YTaN2O [Pmc21] | hybrid DFT (HSE06) (remark: doubtful: it includes the strain energy of another functional's geometry) | formation energy: -2.05 eV/atom
RuPt2AuAl2 [P-4m2] | PET-MAD-S 1.6 (machine-learned potential) | formation energy: -0.26 eV/atom
Zn4S2SeTe [P3m1] | PET-OMat-S+D3(BJ) (machine-learned potential) | formation energy: -0.65 eV/atom
Be₂Cd₂HgTe₅ [R3m] | TM | formation energy: -0.19 eV/atom
MgS₃TeZn₃ [P3m1] | PET-MAD-S 1.6 (machine-learned potential) | formation energy: -1.02 eV/atom
AgCu [R3̄m] | RPA@r2SCAN | formation energy: 0.11 eV/atom
KC [Immm] | MS1 | formation energy: 0.15 eV/atom
Ag4Ti2S2Te3Se [P1] | hybrid DFT (HSE06) | formation energy: -0.57 eV/atom
AlBaGaS₄ [P4/nbm] | DFT (LDA) (remark: doubtful: it includes the strain energy of another functional's geometry) | formation energy: -1.43 eV/atom
Ta2NbHfN4 [Pmm2] | PET-OMat-S (machine-learned potential) | formation energy: -1.28 eV/atom
CuNbRuW [P2/m] | r2SCAN+rVV10 | formation energy: 0.08 eV/atom
Sc₂Se₃ (scandium(III) selenide) [Pnma] | DFT (r2SCAN) | formation energy: -1.83 eV/atom
Al₂CaSb₂ [R3̄m] | optB88-vdW (remark: doubtful: it includes the strain energy of another functional's geometry) | formation energy: -0.54 eV/atom
TiTaCd2 [P4/mmm] | r2SCAN+rVV10 | formation energy: 0.10 eV/atom
Be₃O₄Zn [I4̄2m] | DFT (r2SCAN) | formation energy: -2.59 eV/atom
Sr2SbSnBi [P21/m] | rMS-RPBEl (remark: doubtful: it includes the strain energy of another functional's geometry) | formation energy: -0.60 eV/atom
GaS [R3m] | r2SCAN+D3(BJ) | formation energy: -0.82 eV/atom; vs experiment: GaS (P63/mmc): formation enthalpy = -209.2 kJ/mol (298 K)
Cd₃HgSSe₃ [Cm] | SevenNet-0 (machine-learned potential) | formation energy: -0.52 eV/atom
Rb2ScInI2Br4 [P-1] | r2SCAN+D3(BJ)-ATM+SOC | formation energy: -1.80 eV/atom
PbSeSnTe [R3m] | SCAN (remark: doubtful: it includes the strain energy of another functional's geometry) | formation energy: -0.38 eV/atom
AlScZr₂ [P4/mmm] | SevenNet-l3i5 (machine-learned potential) | formation energy: -0.29 eV/atom
Ba₂CdO₆Zn₃ [C2] | DFT (r2SCAN) | formation energy: -1.95 eV/atom
As₂NbP₂V [Cm] | DFT (r2SCAN) | formation energy: -0.57 eV/atom
As₄Au₄GeSn₃ [P1] | hybrid DFT (HSE06) | formation energy: -0.09 eV/atom
Pd4Sn [Cmmm] | DFT (PBEsol) | formation energy: -0.27 eV/atom
AuTlBr4 [C2/m] | rVV10 | formation energy: -0.65 eV/atom
BeGa₂SeTe₃ [P1] | PET-OMAD-S (machine-learned potential) | formation energy: -0.38 eV/atom
Br₄CdCl₂IrRb [C2] | BEEF-vdW | formation energy: -1.04 eV/atom
Y4Zr2C5N [Cm] | DFT (PBEsol) | formation energy: -0.57 eV/atom
YNiZn4 [R3m] | hybrid DFT (HSE06) | formation energy: -0.26 eV/atom
B-tantalum pentoxide | SevenNet-l3i5+D3(BJ) (machine-learned potential) | formation energy: -2.84 eV/atom; vs experiment: Ta2O5 (phase not stated): formation enthalpy = -489 kcal/mol (298 K)
Cd₂PbSTe₂ [P3m1] | PBEsol+D3(BJ) | formation energy: -0.25 eV/atom